Simulation summary

GGA-PBEsol run on wurtzite ZnSe [P63mc] finished: cell length a = 3.974 angstrom, cell parameter along the c axis = 6.530 angstrom, ρ = 5.368 g/cm³, average nearest-neighbour interatomic distance = 2.438 angstrom, minimum distance from Zn to its nearest neighbors = 2.438 angstrom, d_max from Zn to its first coordination shell = 2.442 angstrom; vs lab value: a = 3.98, c = 6.53 Å (wurtzite), density 5.266 g/cm³ (wurtzite)
r²SCAN run on ZrNCl, sheet, +0.75% uniaxial strain in its plane, at right angles to a shortest lattice vector finished: computed band gap E_g = 2.21 eV
GGA-PBEsol run on MgZr4O8 [R-3m] finished: cell volume per atom = 13.7 A^3/atom
GGA-PBE run on Nb2TiVO8 [C2/m] finished: enthalpy of formation = -2.67 eV atom⁻¹
r²SCAN run on CaIn2 [P63/mmc], (10-10) in-plane biaxial strain of +1.5% finished: DOS within ~0.2 eV of E_F = 0.125 states/eV per atom
DFT-LDA run on MnGa2Se4 [I-42m], -2.4% biaxial strain in the (001) plane, other dimensions held finished: magnetic moment per atom = 0.00 μB per atom
HSE06@PBE run on Ca4AsI5 [I4/mmm] finished: computed direct gap E_g,dir = 2.890 eV
SevenNet-0 (machine-learned potential) run on TiCrC2 [P4/mmm] finished: cell volume per atom = 9.3 A^3/atom
PET-OMat-S (machine-learned potential) run on MgCo3O4 [P3m1] finished: VRH shear modulus G = 26.32 GPa, E_VRH = 73.90 GPa, single-crystal elastic constant C11 = 175.1 GPa, single-crystal elastic constant C12 = 129.3 GPa, single-crystal elastic constant C13 = 97.59 GPa, single-crystal elastic constant C33 = 162.4 GPa
GFN1-xTB (tight binding) run on WMoS4, sheet (remark: without LO-TO splitting) finished: maximum zone-center phonon frequency (no LO-TO splitting) = 433 cm-1
rigid-ion Morse (force field) run on Sc2TiSiO7 [Cm], (001) in-plane biaxial strain of -2.4% finished: cell volume per atom = 12.2 A^3/atom
MACE-MPA-0+D3(BJ) (machine-learned potential) run on ordered Mg0.5Zn0.5O [P3m1], +3.6% biaxial strain in (0001), no Poisson relaxation finished: elastic strain energy = 27.84 meV per atom, average in-plane stress (σ_xx + σ_yy)/2 (tensile > 0) = 9.329 GPa
DFT-LDA run on ordered W0.5Mo0.5Co3 [P-6m2], (0001) in-plane biaxial strain of -1% finished: magnetic moment per atom = 0.10 μB per atom
GGA-PBEsol run on RuCo3GeSi3 [R3], (0001) in-plane biaxial strain of +0.75% finished: cell length a = 6.399 angstrom, cell parameter along the c axis = 7.878 angstrom, ρ = 7.753 g/cm³, average nearest-neighbour interatomic distance = 2.328 angstrom, minimum distance from Si to its nearest neighbors = 2.315 angstrom, d_max from Si to its first coordination shell = 2.887 angstrom
MACE-MPA-0 (machine-learned potential) run on MnPtAs [P42/mmc] finished: single-crystal elastic constant C44 = 23.65 GPa, polycrystalline Poisson's ratio ν (Hill average) = 0.404, longitudinal acoustic velocity (polycrystalline average) = 3.984 km s⁻¹, transverse sound velocity v_t of the polycrystalline aggregate = 1.596 km s⁻¹, Θ_D (elastic) = 204.0 K
r²SCAN run on CoPt3Si4 [Pm], (001) in-plane biaxial strain of +1.5% finished: d_max from Co to its first coordination shell = 2.879 angstrom, out-of-plane strain ε_⊥ for the (001) orientation = -1.260 %
r²SCAN run on SrLaCuO4 [I4mm], (001) in-plane biaxial strain of -1.5% finished: DOS within ~0.2 eV of E_F = 0.292 states/eV per atom, elastic strain energy = 4.240 meV per atom, average in-plane stress (σ_xx + σ_yy)/2 (tensile > 0) = -3.009 GPa
PBE+D3(BJ) run on HfZrVS6 [P3m1] finished: enthalpy of formation = -1.38 eV atom⁻¹
r²SCAN run on Cu2O [Pn-3m], +0.75% biaxial strain in the (001) plane finished: computed band gap E_g = 0.78 eV; vs lab value: unstrained Cu2O (cuprite, Pn-3m): band gap 2.2 eV
GGA-PBE run on In2AlGaO6 [Cm], +0.75% biaxial strain in the (001) plane (remark: doubtful) finished: harmonic mean of the directional hole effective masses = 6.083 m0
GGA-PBEsol run on TaNb2N3 [P2/m] finished: DOS within ~0.4 eV of E_F = 0.439 states/eV per atom
r²SCAN run on Ba6SiGeO10 [I-42m], +1% biaxial strain in the (110) plane finished: out-of-plane strain ε_⊥ for the (110) orientation = -0.930 %
GGA-PBEsol run on CdSiSeTe2, nanosheet, uniaxially strained in-plane by -0.5%, normal to a shortest lattice vector (remark: doubtful) finished: DOS within ~0.2 eV of E_F = 0.359 states/eV per atom
GFN1-xTB (tight binding) run on ordered NiGe0.25Si0.75 [Pm] (remark: doubtful: it relaxed to a cell whose proportions differ from the given one's by over 8%) finished: cell volume per atom = 13.8 A^3/atom
MACE-MPA-0 (machine-learned potential) run on La2InPbSi2 [Imm2] finished: lowest zone-centre optic mode frequency (negative when imaginary) = -45.88 cm-1
HSE03 run on BaCaTi2O6 [P4/mmm], (110) in-plane biaxial strain of -2.4% finished: computed direct gap E_g,dir = 3.094 eV
r2SCAN+rVV10 run on ZrSSe [P3m1] finished: cell volume per atom = 24.2 A^3/atom
DFT-LDA run on GeSi2N4 [Pm], (100) in-plane biaxial strain of -3.6% (remark: doubtful) finished: CBM effective mass = 0.94 m0
HSE03 run on MgCdZnO3 [P3m1] finished: computed direct gap E_g,dir = 1.799 eV
GFN1-xTB (tight binding) run on HfTi3C3N [R3m] finished: single-crystal elastic constant C44 = 120.8 GPa
GGA-PBEsol run on TaNbC2 [R-3m], at 1.5 GPa finished: ΔV/V_0 = -0.443 %
SevenNet-0+D3(BJ) (machine-learned potential) run on ordered Sn0.5Si0.5O2 [Cmmm], (001) in-plane biaxial strain of +0.75% finished: cell volume per atom = 10.2 A^3/atom